Calculated properties

Q: What does r2SCAN+SOC give for the (110) TaPt2 surface in I4/mmm (9.5-Å-thick slab)?
A: The mean density of states in a window of roughly ±0.2 eV centred on EF is 0.528 states/eV per atom.

Task: estimate the r2SCAN result for the (001) LiLaGe2 surface in Pnma (10.8-Å-thick slab).
Answer: E_vac − EF 3.4 eV

Task: estimate the r2SCAN+D3(BJ) result for BaGa2B2O7 in Cmcm.
Answer: calculated largest energy gap near the Fermi level 4.843 eV and calculated energy gap between occupied and unoccupied states 4.843 eV

Task: estimate the PBEsol result for Sb_Nb (site 3 of 3) in Ti2Nb4N3 in Cm (1-in-12 replacement).
Answer: energy of substitution 3.4 eV